Crystal; System; Method; Remark; Result
isolated neutral Cl–Ni atom pair; lowest electronic state found, head-on collision, by centre-of-mass energy; scalar-relativistic Hartree-Fock; not checked against measurements; "r_min at 1 eV 1.689 Å; r_min at 3 eV 1.613 Å; r_min at 10 eV 1.417 Å; r_min at 30 eV 1.175 Å; r_min at 100 eV 0.893 Å; r_min at 300 eV 0.689 Å"
isolated neutral Al–Co atom pair; lowest electronic state found, head-on collision, by centre-of-mass energy; scalar-relativistic ωB97M-V; not checked against measurements; "r_min at 1 eV 1.728 Å; r_min at 3 eV 1.582 Å; r_min at 10 eV 1.362 Å; r_min at 30 eV 1.121 Å; r_min at 100 eV 0.877 Å; r_min at 300 eV 0.660 Å"
isolated neutral S–Re atom pair; lowest electronic state found, head-on collision, by centre-of-mass energy; scalar-relativistic LDA; not checked against measurements; "r_min at 300 eV 0.815 Å; r_min at 1000 eV 0.582 Å; r_min at 3000 eV 0.4114 Å"
isolated neutral Ar–Hf atom pair; lowest electronic state found, head-on collision, by centre-of-mass energy; scalar-relativistic LDA; "not checked against measurements; lacks spin-orbit coupling, which matters here"; "r_min at 1 eV 2.185 Å; r_min at 3 eV 1.945 Å; r_min at 10 eV 1.655 Å; r_min at 30 eV 1.376 Å; r_min at 100 eV 1.076 Å"
isolated neutral S–Os atom pair; lowest electronic state found, head-on collision, by centre-of-mass energy; scalar-relativistic PBE0; "not checked against measurements; lacks spin-orbit coupling, which matters here"; "r_min at 1 eV 1.622 Å; r_min at 3 eV 1.568 Å; r_min at 10 eV 1.449 Å; r_min at 30 eV 1.277 Å; r_min at 100 eV 1.045 Å"
isolated neutral N–La atom pair; lowest electronic state found, head-on collision, by centre-of-mass energy; scalar-relativistic ωB97M-V; not checked against measurements; "r_min at 1000 eV 0.4588 Å; r_min at 3000 eV 0.2968 Å"
an isolated pair of neutral K and Co atoms; lowest electronic state found, head-on collision, by centre-of-mass energy; scalar-relativistic CCSD(T); not checked against measurements; "r_min at 1 eV 1.966 Å; r_min at 3 eV 1.717 Å; r_min at 10 eV 1.412 Å; r_min at 30 eV 1.165 Å; r_min at 100 eV 0.900 Å; r_min at 300 eV 0.693 Å"
isolated neutral F–Na atom pair; lowest electronic state found, head-on collision, by centre-of-mass energy; scalar-relativistic MP2; not checked against measurements; "r_min at 1 eV 1.336 Å; r_min at 3 eV 1.286 Å; r_min at 10 eV 1.168 Å; r_min at 30 eV 0.981 Å; r_min at 100 eV 0.674 Å; r_min at 300 eV 0.4782 Å"